Simulation summary

DFT (PBEsol) predicts that BaSrCa2O2Se2 (P3m1) has an εs of 10. hybrid DFT (HSE06) gives HfSnSe₂Te₂ (C2/m) (remark: doubtful: it includes the strain energy of another functional's geometry) a formation energy per atom of -0.7 eV per atom. DFT (r2SCAN) predicts that zinc blende MgSe (+1.5% biaxial strain in the (001) plane) has a lowest ω_opt(Γ) (< 0 if imaginary) of 264.0 1/cm, an average high-frequency dielectric constant of 4.244, a static refractive index n(0) averaged over directions of 2.060 and a refractive index difference ne − no of -0.007. Measurements on unstrained MgSe (rock salt, Fm-3m) find a refractive index of 2.44 (at 589 nm). Measurements on unstrained MgSe (rock-salt, Fm-3m) find an electronic permittivity of 5.95. DFT (PBEsol) predicts that BeHg₄Se₅ (I-4) (-1% biaxial strain in the (001) plane) (remark: without LO-TO splitting) has a maximum zone-center phonon frequency (no LO-TO splitting) of 454 1/cm. DFT (r2SCAN) predicts that HfScZnGa (I-4m2) (on the lattice of HfTiZnGa) has a lowest ω_opt(Γ) (< 0 if imaginary) of 154.5 1/cm. hybrid DFT (HSE06) predicts that PbSi2Ge3 (Imm2) has an average volume per atom of 24 Å^3/atom. optB88-vdW gives WTiS₂Se₂ (P-6m2) a lowest ω_opt(Γ) (< 0 if imaginary) of 20.14 1/cm. AM05 predicts that Nb₃Ru (Fm-3m) (at 15 GPa) has an average volume per atom of 15 Å^3/atom. vdW-DF3-opt2 gives WTi3Si4 (Pmm2) a D(E) averaged from about 0.2 eV below to about 0.2 eV above EF of 0.510 states/eV per atom. HISS gives InGaAs₂ (Cm) an average volume per atom of 25 Å^3/atom. hybrid DFT (HSE06) predicts that Heusler ScCo₂Sn (+3% biaxial strain in the (001) plane) (remark: doubtful; without LO-TO splitting) has a maximum zone-center phonon frequency (no LO-TO splitting) of 259 1/cm. LAK gives MgLaNO (P4/mmm) a calculated E_gap of 0.7 eV. DFT (PBEsol) gives Ba2HfTiRh2Sb4 (C222) a bulk modulus K of 63 GPa. HSE06+D3(BJ) predicts that SiC (Cmmm) (at 8 GPa) has a calculated E_gap of 0.0 eV. In the lab, SiC (α, P63mc) at ambient pressure shows a band gap of 3.02 eV (indirect). hybrid DFT (HSE06) predicts that Cd₇S₂Se₃Te₂ (R3m) has an average volume per atom of 30 Å^3/atom. hybrid DFT (HSE06) predicts that Cd₃Mg₅S₆Se₂ (P3m1) has an average volume per atom of 25 Å^3/atom.